Computed values

crystal & space group & case & functional & remark & formation energy [eV per atom] & expt. \\
\hline
Nb2CN & P3m1 & - & vdW-DF-C09 & doubtful: it includes the strain energy of another functional's geometry & -0.53 & - \\
SrLaPd4As4 & C2/m & - & PET-OMat-S (machine-learned potential) & - & -0.84 & - \\
Hf5C2N3 & R-3m, rhombohedral & - & optB88-vdW & doubtful: it includes the strain energy of another functional's geometry & -1.78 & - \\
Na4AgCl3Br2 & Immm, orthorhombic & - & r²SCAN & doubtful: it includes the strain energy of another functional's geometry & -1.72 & - \\
NaSbSSe & R3m, rhombohedral & - & r²SCAN & doubtful: it includes the strain energy of another functional's geometry & -0.74 & - \\
CdFeCl4 & C2/m & - & rev-vdW-DF2 & - & -1.00 & - \\
Zn3Se2S & Imm2, orthorhombic & - & PBEsol+D3(BJ) & doubtful: it includes the strain energy of another functional's geometry & -0.68 & - \\
fluorite-type strontium fluoride & - & - & PET-MAD-S 1.6 (machine-learned potential) & - & -4.28 & formation enthalpy -1216.3 kJ/mol (298 K) \\
ordered Al0.25In0.75N & Pm-3m, cubic & - & PET-MAD-S 1.6 (machine-learned potential) & - & -0.15 & - \\
ZrSc5GaTe2 & Amm2, orthorhombic & - & SCAN & doubtful: it includes the strain energy of another functional's geometry & -0.80 & - \\
Ba2ScCAs & P-6m2, hexagonal & - & PBE & - & -0.07 & - \\
Ti4TaNb2Al9 & Pmmm, orthorhombic & - & MACE-MPA-0 (machine-learned potential) & - & -0.36 & - \\
ordered Al0.125Ga0.875Te0.25Se0.25S0.5 & - & ultrathin sheet & r²SCAN & - & -0.66 & - \\
3R-TaS2 & R3m & - & PBE+D3(BJ) & - & -1.19 & TaS2 (hexagonal): formation enthalpy -354 kJ/mol (298 K) \\
Au2InSb & P2_1/m, monoclinic & - & PBE+D3(BJ) & doubtful: it includes the strain energy of another functional's geometry & -0.10 & - \\
BiSbTe3 & R3m, rhombohedral & ultrathin sheet, 1-layer slab & PBEsol+D3(BJ) & doubtful: it includes the strain energy of another functional's geometry & -0.01 & - \\
β-quartz germanium dioxide & P6_222, hexagonal & - & SCAN & doubtful: it includes the strain energy of another functional's geometry & -1.65 & GeO2 (phase not stated): formation enthalpy -138.7 kcal/mol (crystalline) \\
PdNiSi2 & Pmm2, orthorhombic & - & SevenNet-l3i5 (machine-learned potential) & doubtful: it relaxed to a cell whose proportions differ from the given one's by over 8% & -0.45 & - \\
IrCuAl4 & R-3m, rhombohedral & - & r²SCAN & doubtful: it includes the strain energy of another functional's geometry & -0.50 & - \\
wolframite-type ScTaO4 & P2/c & - & r²SCAN & - & -3.49 & - \\
HfSn3Ge2Si2O16 & P1, triclinic & - & MACE-MPA-0 (machine-learned potential) & - & -2.17 & - \\
InGaAlP3 & P3m1, trigonal & - & PBEsol & - & -0.36 & - \\
YHfZrTi & Cm, monoclinic & - & AM05 & - & 0.15 & - \\
InAlO3 & C2/m, monoclinic & - & WC & doubtful: it includes the strain energy of another functional's geometry & -2.28 & - \\
Hf2Ti4SiGeO16 & I222 & - & MACE-MPA-0 (machine-learned potential) & - & -3.07 & - \\
In3Ga3As5Sb & Pm, monoclinic & - & LDA & doubtful: it includes the strain energy of another functional's geometry & -0.18 & - \\
Ti6V3WSi6 & P312, trigonal & - & PET-MAD-S 1.6 (machine-learned potential) & - & -0.77 & - \\
W2MoSi6 & C222, orthorhombic & - & PBE & - & -0.34 & - \\
A-lanthanum oxide & - & - & PBE+D3 & - & -3.44 & formation enthalpy -1794 kJ/mol (A-type) \\
NaSrPbLaTi4O12 & P-42m, tetragonal & - & PBE & - & -2.89 & - \\
PtNi5 & C2/m, monoclinic & - & SevenNet-l3i5 (machine-learned potential) & - & 0.00 & - \\
Zr2CN & P4/mmm, tetragonal & - & LDA & doubtful: it includes the strain energy of another functional's geometry & -1.60 & - \\